Simulation summary

excess fluorine atom in a-TiN, mean over cells, at the highest saddle of the easiest endless path | r²SCAN (remark: a learned potential made the glass) | distance from F to the nearest host atom 1.98 Å | coordination number of F 4
excess fluorine atom in a-TiSi, in the deepest energy well of each simulation box, averaged over boxes | r²SCAN (remark: a most stable site has a host atom moved to another place, and a lower one may have been missed; a learned potential made the glass) | distance from F to the nearest host atom 2.03 Å | coordination number of F 4
an extra F atom in amorphous Ta2N, mean over cells, at the most stable site | r²SCAN (remark: a most stable site has a host atom moved to another place, and a lower one may have been missed; a learned potential made the glass) | distance from F to the nearest host atom 2.17 Å | coordination number of F 3.3